First-principles data

r2SCAN with HSE06 band edges + a polaron self-interaction correction gives Y on Hf's site in HfZrO4 (P21) (an ordered alloy) (remark: a charge may not be stable; such peaks were too low in GaN; this method missed its lab check on levels) an emission peak if radiative (electron capture at charge 0) of 3.76 eV. r2SCAN with HSE06 band edges gives Ba replacing In in IGZO (R3m) (remark: such peaks were too low in GaN; this method missed its lab check on levels) an emission peak if radiative (electron capture at charge 0) of 1.53 eV. r2SCAN with HSE06 band edges gives an O interstitial defect in alpha-aluminium trifluoride (R-3c) (remark: a lower state may be missing; such peaks were too low in GaN) an emission peak if radiative (hole capture at charge -1) of 2.98 eV. r2SCAN with HSE06 band edges + a polaron self-interaction correction gives B replacing In in c-diindium trioxide (on the 24d site with 6 O neighbours at a mean 2.19 Å) (remark: a charge may not be stable; such peaks were too low in GaN) an emission peak if radiative (electron capture at charge +1) of 0.66 eV. r2SCAN with HSE06 band edges gives Mg replacing C in 4H-carborundum (P63mc) (on the 2a site with 4 Si neighbours at a mean 1.89 Å) (remark: an unsure finite-size correction; such peaks were too low in GaN) an emission peak if radiative (electron capture at charge +3) of 1.20 eV.